Computed values

F-43m GaSb(110) on P-4m2 AlInAs2(100) [zincblende (110)] by r2SCAN+rVV10 with dielectric-dependent hybrid r2SCAN band edges (remark: not checked against measurements) => band offset VBM(GaSb) − VBM(AlInAs2) 0.97 eV, band offset CBM(GaSb) − CBM(AlInAs2) -0.05 eV
LSO(11-1) (C2/c)/indium antimonide (111)A (F-43m) heterointerface by r2SCAN+rVV10 with HSE06 band edges => band offset VBM(Lu2SiO5) − VBM(InSb) -4.07 eV, band offset CBM(Lu2SiO5) − CBM(InSb) 2.36 eV
ErAuSn(100) (F-43m)/rubidium bromide (100) (Fm-3m) heterointerface by r2SCAN+rVV10 with HSE06 band edges (remark: 4f levels left out) => band offset VBM(ErAuSn) − VBM(RbBr) 4.87 eV, band offset CBM(ErAuSn) − CBM(RbBr) -0.46 eV
zinc silicon arsenide (100) (I-42d)/magnesium germanium phosphide (100) (I-42d) heterointerface, lattice match 2 by r2SCAN+rVV10 with dielectric-dependent hybrid r2SCAN band edges (remark: not checked against measurements) => band offset VBM(ZnSiAs2) − VBM(MgGeP2) 0.77 eV, band offset CBM(ZnSiAs2) − CBM(MgGeP2) 0.28 eV